Computed values

Q: What does r2SCAN + transition-state theory give for interstitial H in amorphous In-Ga oxide (In:Ga = 1:1) (mean over samples) (remark: a learned potential made the glass; the activation energy is too high, to judge by measurements)?
A: The log10 of the defect's diffusivity in cm²/s (at 100 °C, Fermi level at the conduction band minimum, with trapping at charge -1) is -18.7, the log10 of the defect's diffusivity in cm²/s (at 200 °C, Fermi level at the conduction band minimum, with trapping at charge -1) is -15.0, the log10 of the defect's diffusivity in cm²/s (at 300 °C, Fermi level at the conduction band minimum, with trapping at charge -1) is -12.7 and the log10 of the defect's diffusivity in cm²/s (at 400 °C, Fermi level at the conduction band minimum, with trapping at charge -1) is -11.0.

Task: estimate the HISS + transition-state theory with r2SCAN prefactors result for interstitial H in non-crystalline In-Mg oxide of metal ratio In:Mg = 5:1 (mean across samples) (remark: a learned potential made the glass; the activation energy is too high, to judge by measurements on In-Ga-Zn oxides).
Answer: log10 of the defect's diffusivity in cm²/s (charge +1, at 100 °C) -19.3, log10 of the defect's diffusivity in cm²/s (charge +1, at 200 °C) -15.5, log10 of the defect's diffusivity in cm²/s (charge +1, at 300 °C) -13.1 and log10 of the defect's diffusivity in cm²/s (charge +1, at 400 °C) -11.3